At the r²SCAN+SOC level, cubic NpY3H8 in Pm-3m (remark: not the ground state; doubtful: it includes the strain energy of another functional's geometry) shows an alloy formation enthalpy from the Fm-3m parent compounds NpH2 and YH2 of -2.086 meV atom⁻¹.